Computed values

monoclinic Ca5 N2 Se2 [C2/m] / r²SCAN / Ca phonon band center 190 cm⁻¹ / N phonon band center 343 cm⁻¹ / Se phonon band center 133 cm⁻¹
tetragonal Ba1 Cu2 Se2 [I4/mmm] / r²SCAN / strongest infrared line wavenumber 113 cm⁻¹ / integrated IR intensity (strongest peak) 518 km/mol / total infrared intensity 881 km/mol / ωLO,max 166 cm⁻¹
tetragonal Cu2 F11 Sr1 [I4/mcm] / r²SCAN (remark: has imaginary modes) / maximum imaginary frequency in the phonon spectrum (given as negative) -290 cm⁻¹
α-quartz germanium dioxide [P3121] / r²SCAN (remark: signs depend on the cell's orientation) / piezoelectric strain coefficient d11 6.5 pC/N / piezoelectric strain coefficient d14 -5.1 pC/N
trigonal Au3 Cs1 Se2 [P-3m1] / r2SCAN+rVV10 / rms vibrational amplitude of cesium along a single axis at T = 298 K 0.192 Å / rms vibrational amplitude of gold along a single axis at T = 298 K 0.183 Å / rms vibrational amplitude of selenium along a single axis at T = 298 K 0.178 Å
hexagonal Er3 Ga1 Ni1 S7 [P63] / r2SCAN and HSE06 / elastic stiffness constant C11 120 GPa / elastic stiffness constant C12 37.9 GPa / elastic stiffness constant C13 47.7 GPa / elastic stiffness constant C33 123 GPa / elastic stiffness constant C44 42.1 GPa
Ti5P3 [P63/mcm] / r²SCAN / Ti phonon band center 232 cm⁻¹ / P phonon band center 308 cm⁻¹
tetragonal As4 Mg1 Si2 Zn1 [I-4], holes / HSE06 + SOC / (PF/τ)_max (300 K) 9.3 ×10¹⁰ W/(m K² s) / (PF/τ)_max (600 K) 33 ×10¹⁰ W/(m K² s) / (PF/τ)_max (900 K) 59 ×10¹⁰ W/(m K² s)